First-principles data

LDA gives the (110) surface of Mg2SeTe (P4/mmm) (17.1 Å film) a valence band maximum below the vacuum level of 5.34 eV.
PBEsol gives the TaIrRh(10-10) surface (P6₃/mmc) (thickness t = 7.6 Å) a density of states within about 0.2 eV of the Fermi energy of 0.694 states/eV per atom.
r2SCAN+D3(BJ) predicts that an ultrathin sheet of sodium hexachlorozirconate (R-3) (4-layer) (remark: doubtful) has an electron band mass of 2.63 m₀.
r2SCAN predicts that YIn₃ (C2/m) has a unit-cell parameter a of 11.42 angstrom, a b of 6.593 angstrom and a lattice parameter c of 8.720 angstrom.